HSE06 on r2SCAN geometries predicts that an O atom (bonded to 1 In and 2 Ga; 3.69 Å from the defect) at interstitial H (charge -1; as a hydroxyl; nearest metals Ga at 2.5 Å, Ga at 2.5 Å, Zn at 2.6 Å, Zn at 3.0 Å and In at 3.3 Å) in amorphous InGaZnO4 (remark: such values missed their lab check; a learned potential made the glass; it may ionize in a larger cell; metals trap two of the electrons, and in HSE06 such forms are almost never as stable as charge +1; includes a lasting rearrangement of the glass; the sign means little, as η is near 1) has a ¹⁷O C_Q of -4.33 MHz.